Q: What does LAK on r²SCAN geometries give for an In atom (bonded to 4 O and 1 H; to 5 O without the defect; 2.27 Å from the defect) at an O vacancy holding two H (charge +2; as one H on metal and a hydroxyl; the missing O was bonded to 2 In, 1 Ga and 1 Zn; nearest metals Ga at 1.9 Å, Zn at 2.1 Å, In at 2.3 Å, In at 2.5 Å and Zn at 3.3 Å) in melt-quenched amorphous InGaZnO4 (quench rate 3 K/ps) (remark: such values missed their lab check, which had only other elements; a learned potential made the glass)?
A: The ¹¹⁵In nuclear quadrupole coupling constant (C_Q) is 317 MHz.